crystal & symmetry & system & method & remark & result \\
\hline
orthorhombic Ca3 F2 Sn1 & Cmcm, No. 63 & Ca-site Cd (Cd_Ca) (4-fold site), 1 in 12 & HSEsol & - & calculated largest gap near EF 0.801 eV; calculated occupied-unoccupied gap 0.801 eV \\
orthorhombic Mo8 Nb3 W1 & Immm, No. 71 & (001) surface, 4.7 Å film & HSEsol & - & calculated band gap 0.00 eV \\
monoclinic Ag6 Ca1 In6 & C2/m, No. 12 & neutral In vacancy (V_In) (site 2 of 3), 26-atom cell, from the pure elements & PBEsol & - & E_f 1.12 eV \\
monoclinic Co1 Cu2 Ir1 S4 & Pm, No. 6 & - & r2SCAN & - & formation energy per atom -0.39 eV/atom \\
B1 Cr1 & - & (100)-oriented film, about 9 Å thick & r2SCAN & - & near-Fermi-level density of states (DOS, window half-width ≈ 0.2 eV) 0.734 states/eV per atom \\
orthorhombic Co1 I1 Te1 & Pmmn, No. 59 & neutral antisite I on the Te sublattice (I_Te), 24-atom cell & r2SCAN+rVV10 & - & near-Fermi-level density of states (DOS, window half-width ≈ 0.4 eV) 0.372 states/eV per atom; DOS spin polarization near EF 12.56 %; net magnetic moment of the simulation cell (spin only) 1.86 μ_B; largest atomic spin magnetic moment 0.587 μ_B \\
tetragonal Ca1 La2 Zn1 & P4mm, No. 99 & - & rev-vdW-DF2 & doubtful: it includes the strain energy of another functional's geometry & formation energy per atom -0.14 eV/atom \\
monoclinic Pd1 Pt1 S2 Se2 & C2/m, No. 12 & - & OFR2 & doubtful: it includes the strain energy of another functional's geometry & excess enthalpy over a mechanical mixture of C2/m PtPdS4 and C2/m PtPdSe4 -0.129 meV atom⁻¹ \\
UPS & P4/nmm & (100) surface, 3.7 Å film & PBEsol+D4 & - & net spin moment 0.88 μB/atom \\
tetragonal Bi1 Hf1 Zr1 & I4mm, No. 107 & (100) surface, 11.2 Å film & HSE06 & doubtful: it includes the strain energy of another functional's geometry & surface energy σ 1.62 J m⁻² \\
MoAl2 & Cmcm & (001) surface, 5.5 Å film & r2SCAN+D3(BJ) & - & workfunction 4.34 eV \\
orthorhombic Ge2 Ni5 & Cccm, No. 66 & neutral Ge vacancy (V_Ge), 28-atom cell, Ni-rich & PBEsol & - & E_f 1.69 eV \\